rev-vdW-DF2 gives PbSnTe$_{2}$ (R-3m, rhombohedral) a density of 7.20 g/cm³ and a signed distance to the hull of all other phases (positive above) of 5 meV/atom. r2SCAN predicts that NaMnCrCl$_{6}$ (R3, rhombohedral) has a density of 2.79 g/cm³, a signed distance to the hull of all other phases (positive above) of 76 meV/atom and a cohesive energy per atom of 3.34 eV/atom.